1. Cu2Au3Sn in C2/m: PBEsol formation energy -0.03 eV per atom
2. Ca5Ga in P4/mmm: HSE06 (remark: doubtful: it includes the strain energy of another functional's geometry) formation energy -0.15 eV per atom
3. CsAgC2 in P42/mmc: r²SCAN+D3(BJ) static dielectric constant 5.8
4. TiAu4 in No. 87: PET-OMAD-S (machine-learned potential) volume 16.5 Å³ per atom
5. YPSe4 in P-1, at 0.5 GPa: rVV10 (remark: without LO-TO splitting) highest zone-center phonon frequency 431 cm⁻¹
6. ZnGaAlS3O in P1: MS-PBEl mean electron effective mass 0.29 electron masses
7. CaNi3In2 in No. 191: PET-OMat-S (machine-learned potential) lowest optical phonon at the zone centre (negative if imaginary) -76.35 cm⁻¹
8. Zn2SnPbSb4 in No. 82, under 3 GPa: LDA volume 29.8 Å³ per atom